DFT results

We ran LDA on B₂NP(11-20) surface (R3m) (8.7 Å thick film) and found that its electron affinity is 4.88 eV. When a 2D sheet of PbCdI₄ (P2/m) (thickness 1 layer) is calculated with MS2, the electron affinity is 3.73 eV. We ran WC on GeSi₅(11-20) surface (P3m1) (hydrogen-terminated film, 3.9 Å thick) and found that its electron affinity is 2.95 eV. When a 2D sheet of InGaSe₂ (P-3m1) (thickness 1 layer) is calculated with HSE06 (remark: doubtful), the electron affinity is 4.05 eV. We ran PBEsol on In₃Al₂P₃As₂(010) surface (Cm) (8.2 Å thick film) and found that its electron affinity is 4.08 eV. When the (11-20) surface of InAl2N2P (P3m1) (3.5 Å film) is calculated with PBEsol, the electron affinity is 3.79 eV. When wurtzite ZnS(11-20) surface (5.8 Å thick film) is calculated with HSE06@PBE, the electron affinity is 3.23 eV. Experimentally, ZnS (cubic, F-43m) has an electron affinity of 3.9 eV (298 K). We ran HSEsol on a 2D sheet of orthorhombic V₂O₅ (Pmmn) (2 ML) and found that its electron affinity is 6.51 eV. Experiment gives V2O5 (Pmmn) an electron affinity of 6.46 eV.